Simulation summary

clean (0001) surface of cobalt, O atom (bonded to C; one of 3 alike) of intact adsorbed W(CO)6, surface coverage 1.19 nm⁻² by r2SCAN+rVV10 (remark: at best metastable, as a reacted form is lower) => length of the O–C bond 1.14 Å, perpendicular height above the outermost heavy atom of the adsorbate-free substrate 4.3 Å
O-covered Ir(111) (0.25 ML, fcc sites, 2×2), O atom (in C4CrO4; bonded to C; one of 3 alike) of reacted Cr(CO)6 (split into C4CrO4 (on Ir), CO2 (with O from the slab, with no bond to the surface) and CO (on Ir)), surface coverage 0.98 nm⁻² by r2SCAN+rVV10 (remark: other products may be lower) => length of the O–C bond 1.15 Å, perpendicular height above the outermost heavy atom of the adsorbate-free substrate 2.6 Å
bare rutile-phase SnO2 (110) substrate, O atom (in C5HF6O2; bonded to C, and to Sn of the surface; one of 2 alike) of reacted hexafluoroacetylacetone (enol) (split into C5HF6O2 (on Sn) and H (on O)), surface coverage 0.78 nm⁻² by r2SCAN+rVV10 (remark: other products may be lower) => length of the O–C bond 1.26 Å, interatomic distance of the O-Sn bond (adsorbate to substrate) 2.10 Å, perpendicular height above the outermost heavy atom of the adsorbate-free substrate 0.6 Å
hydroxylated monoclinic ZrO2(-111), with 4.5 bridging OH per nm², O atom (bonded to C, and to Zr of the surface) of intact adsorbed tBuCOOH, coverage 0.75 per nm² by r2SCAN+rVV10 (remark: at best metastable, as a reacted form is lower) => length of the O–C bond 1.23 Å, interatomic distance of the O-Zr bond (adsorbate to substrate) 2.27 Å, perpendicular height above the outermost heavy atom of the adsorbate-free substrate 0.7 Å
bare Cu(100), O atom (in C5MoO5; bonded to C; one of 5 alike) of reacted Mo(CO)6 (split into C5MoO5 (on Cu) and CO (on Cu)), coverage 0.99 per nm² by r2SCAN+rVV10 (remark: other products may be lower) => length of the O–C bond 1.16 Å, perpendicular height above the outermost heavy atom of the adsorbate-free substrate 2.8 Å
AlN(0001), with three F for every four top Al atoms, O atom (bonded to C, and to Al of the surface) of intact adsorbed acetic acid, coverage 1.00 per nm² by r2SCAN+rVV10 (remark: the slab has an unscreened polarization field; a bond of the surface opens) => length of the O–C bond 1.23 Å, interatomic distance of the O-Al bond (adsorbate to substrate) 1.87 Å, perpendicular height above the outermost heavy atom of the adsorbate-free substrate 0.0 Å
bare GaN (10-10) substrate, O atom (bonded to C, and to Ga of the surface) of intact adsorbed W(CO)6, surface coverage 1.01 nm⁻² by r2SCAN+rVV10 (remark: at best metastable, as a reacted form is lower) => length of the O–C bond 1.27 Å, interatomic distance of the O-Ga bond (adsorbate to substrate) 2.05 Å, perpendicular height above the outermost heavy atom of the adsorbate-free substrate 1.4 Å
amorphous SiO2 with 4.1 OH per nm², O atom (in C2H5OSi; bonded to C and Si) of the adsorbed product of the step O-H* + (O)2Si(OEt)2* → (O)3Si(OEt)* + EtOH (earlier: Si(OEt)4 binds at O-H and loses OEt as EtOH, then the grafted group loses OEt as EtOH to another O-H), coverage 0.69 per nm² by r2SCAN+rVV10 (remark: one small patch, and a learned potential made the glass; the surface is metastable, as it has a lower form; the product may have lower forms) => length of the O–C bond 1.44 Å, length of the O–Si bond 1.60 Å, perpendicular height above the outermost heavy atom of the adsorbate-free substrate 1.2 Å
clean (111) surface of rhodium, O atom (bonded to C; one of 3 alike) of intact adsorbed Co(CO)3(NO), surface coverage 1.01 nm⁻² by r2SCAN+rVV10 (remark: at best metastable, as a reacted form is lower) => length of the O–C bond 1.17 Å, perpendicular height above the outermost heavy atom of the adsorbate-free substrate 2.9 Å
Si(100)-(2×1), with one Cl on each dimer atom, O atom (in C13H17HfO; bonded to C and Hf) of reacted Hf(MeCp)2Me(OMe) (split into C13H17ClHfO (with Cl from the slab, with no bond to the surface) and CH3 (on Si)), coverage 0.42 per nm² by r2SCAN+rVV10 (remark: other products may be lower) => length of the O–C bond 1.40 Å, length of the O–Hf bond 1.94 Å, perpendicular height above the outermost heavy atom of the adsorbate-free substrate 5.6 Å